First-principles data

compound; space group; system; theory; result
HfN4NbZr2; Pmm2; -; HSE06; density of states within about 0.2 eV of the Fermi level 0.337 states/eV per atom
HgSn2Te4Zn; C2/m; -; SOGGA; density of states within about 0.2 eV of the Fermi level 0.373 states/eV per atom
BaGeIr; P4/nmm; -; LDA; density of states within about 0.2 eV of the Fermi level 0.757 states/eV per atom
BBeSi; F-43m; -; HISS; "density of states within about 0.2 eV of the Fermi level 0.307 states/eV per atom; mean Fermi velocity 11.30 10⁵ m/s"
ZrCuSn; P63mc; -; WC; density of states within about 0.2 eV of the Fermi level 0.399 states/eV per atom
AgCoIrNi; Pmm2; -1% uniaxial strain along [010]; HSE06; "density of states within about 0.2 eV of the Fermi level 0.332 states/eV per atom; spin polarisation near the Fermi level -19.60 %; largest spin moment on one atom 2.356 μB; energy relative to the unstrained cell 1.064 meV/atom; uniaxial stress, positive in tension -2.444 GPa"
B4InZr3; Pmmm; -; OFR2; density of states within about 0.2 eV of the Fermi level 0.318 states/eV per atom
C49 hafnium digermanide; -; -1.5% biaxial strain in the (010) plane; optB88-vdW; "density of states within about 0.2 eV of the Fermi level 0.270 states/eV per atom; energy relative to the unstrained cell 5.540 meV/atom; mean in-plane stress, positive in tension -3.309 GPa"
Hf2ZrC3; I4/mmm; -; r2SCAN+SOC; density of states within about 0.2 eV of the Fermi level 0.120 states/eV per atom
Cr3Ta4; P6/mmm; +1.2% uniaxial strain along [0001]; HISS+SOC; "density of states within about 0.2 eV of the Fermi level 0.542 states/eV per atom; energy relative to the unstrained cell 2.198 meV/atom; uniaxial stress, positive in tension 4.118 GPa"
Al2Co3V; P4/mmm; on the lattice of ZrCo3Al2; LDA; "density of states within about 0.2 eV of the Fermi level 1.124 states/eV per atom; spin polarisation near the Fermi level 6.53 %; largest spin moment on one atom 0.283 μB"
NbReS3Se; P3m1; -; r2SCAN+rVV10; density of states within about 0.2 eV of the Fermi level 0.696 states/eV per atom